We ran SCAN+rVV10 on neutral v(Ca) (next to 5 Al and 2 Si) in Al3Ca4Si (Pmm2) (32-atom cell) and found that its density of states within about 0.4 eV of the Fermi level is 0.561 states/eV per atom.

We ran r²SCAN on a neutral Ta vacancy (site 3 of 3) in Ta5As2P3 (P-6m2) (30-atom cell, from the pure elements) and found that its formation energy is 4.5 eV.

We ran HSE12s on Ru2CaBa3O9 (P-3m1) and found that its density of states within about 0.4 eV of the Fermi level is 0.360 states/eV per atom.

We ran r²SCAN on Hf4VC5 (I4/mmm) and found that its density of states within about 0.4 eV of the Fermi level is 0.285 states/eV per atom.

We ran r2SCAN+SOC on AlRh2Ta (P4/mmm) and found that its volume is 14 Å³ per atom.

We ran HSE on Sr4STe2Se (Cmmm) and found that its lattice constant a is 9.123 Å, its lattice constant b is 12.90 Å, its lattice constant c is 4.560 Å, its density is 4.434 g/cm³, its mean distance to the nearest neighbour is 3.203 Å and its mean distance from Se to its 6 nearest neighbours is 3.263 Å.

When Si(N) in In4NAs3 (P-4m2) (1 in 4) is calculated with GGA-PBEsol, the substitution energy is 0.0 eV.

When Cu(Mn) in Pd6MnSc (P4/mmm) (1 in 4) is calculated with r²SCAN, the substitution energy is 1.3 eV.

We ran r2SCAN+SOC on Au(Rh) in Ag2RhSr5 (P-1) (1 in 4) (remark: doubtful: it includes the strain energy of another functional's geometry) and found that its substitution energy is -1.3 eV.

We ran r²SCAN on the (11-20) surface of Mg2Cd3S3Se2 (R3m) (4.1 Å film) and found that its surface energy is 0.4 J/m².

We ran HSE on Zn(Al) (next to 6 Al and 6 Mn) in Al2Mn (Cmcm) (1 in 24) (remark: not the ground state; doubtful) and found that its substitution energy is 0.2 eV.

We ran HSE on KNaSrCaBr6 (R3) and found that its calculated band gap is 5.7 eV.

We ran DFT-LDA on the (110) surface of VN (I41md) (4.7 Å film) (remark: doubtful: it includes the strain energy of another functional's geometry) and found that its surface energy is 3.8 J/m².

When the (110) surface of CaLa5 (P4/mmm) (5.1 Å film) is calculated with HSEsol, the calculated band gap is 0.0 eV.

We ran HSE on the (101) surface of Ti2La3N6 (I4/mmm) (3.9 Å film) and found that its density of states within about 0.2 eV of the Fermi level is 0.316 states/eV per atom.

We ran GGA-PBEsol on the (100) surface of Hf2Ni2Au (P4/mbm) (3.5 Å film) and found that its density of states within about 0.2 eV of the Fermi level is 0.820 states/eV per atom.

We ran r²SCAN on Sn3NiIr2Sc3 (P-62m) (remark: doubtful) and found that its density of states within about 0.4 eV of the Fermi level is 0.271 states/eV per atom.

We ran r²SCAN on Pd3MgO6 (Cmmm) and found that its lattice constant a is 7.089 Å, its lattice constant b is 9.878 Å and its lattice constant c is 3.130 Å.

We ran GGA-PBEsol on GaAl2B2As5 (R3m) and found that its calculated smallest direct gap is 0.219 eV.

We ran r2SCAN+SOC on Li(Au) (next to 5 Au, 4 Ca and 1 Sc) in Au4ScCa (P4/mmm) (1 in 16) and found that its density of states within about 0.4 eV of the Fermi level is 0.450 states/eV per atom.

When the (001) surface of AlTa2O6 (P42/mnm) (4.5 Å film) is calculated with GGA-PBEsol, the surface energy is 2.8 J/m².

When Sn2Ga3NiY3 (P31m) is calculated with r²SCAN, the lattice constant a is 7.261 Å and the lattice constant c is 4.250 Å.

We ran HSE on In substituting for Mn in MnAl (Pm-3m) (1 in 16) and found that its substitution energy is 1.7 eV.

When the (11-20) surface of TlCsTe (P3m1) (7.5 Å film) is calculated with HISS+SOC, the electron affinity is 2.1 eV.